Calculated properties

compound, space group, system, method, remark, result, lab value
AlGa4P4As, R3m, -, WC, -, average electron effective mass 0.38 m₀, -
BSb(110), F-43m, 3.7 Å thick film, PBEsol, doubtful: it includes the strain energy of another functional's geometry, surface energy σ 1.1 J m-2, -
PtRh(11-20), R-3m, 6.8 Å thick film, RPBE, -, mean density of states in a window of roughly ±0.2 eV centred on E_F 1.890 states/eV per atom, -
Al2CuIr(110), Cmme, 6.5 Å thick film, rev-vdW-DF2, -, mean density of states in a window of roughly ±0.2 eV centred on E_F 0.499 states/eV per atom, -
ordered Mg0.25Zn0.75O, Pm-3m, "V_Zn^0 defect, pure-element reservoirs, 32-atom supercell", SevenNet-0 (machine-learned potential), -, ΔE_f 3.7 eV, -
SnAgNi2(110), Fm-3m, 8.6 Å thick film, optB88-vdW, -, work function φ 4.6 eV, -
orthorhombic ZnSiN2, Pna21, "(010) surface, 9.4 Å film", PET-OMat-S (machine-learned potential), -, surface energy σ 2.0 J m-2, -
SnO2, -, "(001) film, about 8 Å thick", PBEsol, -, cell length a 4.735 Å; b 5.742 Å; mean nearest-neighbour distance 2.016 Å; z_max − z_min of the atomic positions 7.088 Å, -
CaV2O6, C2/m, "(110) surface, 6.9 Å film", r2SCAN, -, ionisation energy 7.8 eV, -
BN, P-6m2, "nanosheet, 1 monolayer", HSE06, -, ionisation energy 6.6 eV, -
BAlNP, Pmc21, -, PET-OMAD-S (machine-learned potential), -, formation energy -0.6 eV per atom, -
Al3PAsSb(010), Imm2, 8.2 Å thick film, PBE, -, calculated minimum direct band gap 1.109 eV, -
In3P2As(11-20), P3m1, 8.3 Å thick film, PBE, -, calculated minimum direct band gap 1.313 eV, -
GaInSSe, P-3m1, "nanosheet, 1 monolayer", PBE+D3(BJ), -, calculated minimum direct band gap 1.365 eV, -
TiGeO4, Cmmm, "(010) surface, 16.1 Å film", LDA+U, -, calculated minimum direct band gap 1.292 eV, -
SrLaGaO4, I4mm, "neutral Ga vacancy, 35-atom cell, from the pure elements", MACE-MPA-0 (machine-learned potential), -, ΔE_f 6.8 eV, -
Sn2Li7, Cmmm, "Li_Sn^0 defect (next to 13 Li and 1 Sn), 36-site supercell, μ_Sn at the Sn-rich limit", PBE, -, ΔE_f 2.0 eV, -
GaSBr, Pmmn, "nanosheet, 2-layer-thick film", LDA, -, energy of cleavage 0.3 J m-2, -
PbZn(110), Pm-3m, 15.5 Å thick film, r2SCAN, -, mean density of states in a window of roughly ±0.2 eV centred on E_F 0.487 states/eV per atom, -
Ni2Co3Ru(11-20), P3m1, 7.6 Å thick film, PBEsol, -, total magnetic moment per atom 1.1 μ_B/atom, -
In2Al3PAs4, Imm2, "(010) surface, 6.2 Å film", PBE, -, ionisation energy 4.9 eV, -
TiMoAl6, C2/m, -, AM05, -, mean density of states in a window of roughly ±0.4 eV centred on E_F 0.317 states/eV per atom, -
HfZrAl6, I4mm, "(100) surface, 6.0 Å film", PBEsol, -, surface energy σ 1.9 J m-2, -
ordered In0.5Ga0.5Te, R-3m, -, LDA, -, mean density of states in a window of roughly ±0.4 eV centred on E_F 0.425 states/eV per atom, -
SnGeSeS3, Pm, -, optB88-vdW, -, atomic volume 23 A^3/atom, -
ZnCdMg2Te4, Cm, "V_Te^0 defect (next to 1 Cd, 2 Mg and 1 Zn), 32-atom supercell", PBE, -, mean outward NN displacement Δr around the defect -0.145 Å; largest atomic shift in the host crystal 1.542 Å, -
TiCoLi2O4, C2/m, -, HSE06, doubtful, calculated largest gap near E_F 2.367 eV, -
AlBP2, -, sheet, PBE+D4, -, ionisation energy 5.4 eV, -
SnSr2S4, Ama2, "V_Sn^0 defect, pure-element reservoirs, 28-atom supercell", r2SCAN, -, ΔE_f 3.9 eV, -
fcc Fe, -, -, PBE, not the ground state, cell length a 3.483 Å; mass density 8.779 g/cm^3; mean nearest-neighbour distance 2.463 Å; separation of the closest pair of atoms 2.463 Å, "a = 3.656 Å (fcc, high-temperature phase), density 7.65 g/cm³ (γ, fcc, high-temperature phase)"
Zn3MgS2Se2(11-20), P3m1, 4.0 Å thick film, r2SCAN, doubtful: it includes the strain energy of another functional's geometry, surface energy σ 0.4 J m-2, -
Ru2LaRbO6, P4/mmm, "V_O^0 defect (site 1 of 3), pure-element reservoirs, 30-atom supercell", PBE, -, ΔE_f 2.5 eV, -